DFT results

| Crystal | System | Theory | Remark | ⁶⁷Zn C_Q [MHz] |
|---|---|---|---|---|
| low-density amorphous InGaZnO4 (4.75 g/cm³) | Zn atom (bonded to 4 O; 2.62 Å from the defect) at an O vacancy (charge 0; the missing O was bonded to 2 Ga and 1 Zn; nearest metals Ga at 2.1 Å, Ga at 2.4 Å, Zn at 2.6 Å, In at 3.6 Å and In at 3.6 Å) | HSE06 on r2SCAN geometries | such values missed their lab check; a learned potential made the glass | 36.5 |